Q: What does PBEsol give for monoclinic O7Sc2SiTi (space group Cm, #8) (remark: doubtful)?
A: The me* is 3.05 m_e.

Task: estimate the PBE result for the point defect Cd(Fe) in monoclinic sodium ferrite (space group C2/m, #12) (1 in 8).
Answer: unit-cell parameter a 5.476 angstrom, lattice parameter b 3.035 angstrom, c-axis lattice parameter 5.723 angstrom, ⟨d⟩ from the doped site to its 6 NNs 2.298 angstrom and per-atom volume change ΔV/V0 2.726 %

Task: estimate the PBEsol result for monoclinic CrN3Ti2 (space group C2/m, #12).
Answer: DOS within ~0.4 eV of EF 0.406 states/eV per atom, spin polarization ratio near the Fermi energy -9.98 % and maximum site-projected spin moment 2.035 μB

Task: estimate the LDA result for the point defect S(N) (site 1 of 2) in β-silicon nitride (1 in 24) (remark: doubtful: it includes the strain energy of another functional's geometry).
Answer: substitutional energy 5.86 eV